Calculations on the band of the antisymmetric N-H stretch of hydrogen-bonded NH2 bonded to Al (one mode per cell) at the reacting site after the step N-H* + Hf(NMe2)4 → N-Hf(NMe2)3* + HNMe2 on AlN(10-10) surface with each top-layer Al capped by one NH2 and each top-layer N by one H (0.9 nm² cell) with GGA-PBEsol (remark: not checked against measurements; the product may have lower forms; rough, from few k-points) yield a per-cell infrared absorption intensity summed over x and y in the surface plane of 93 km/mol.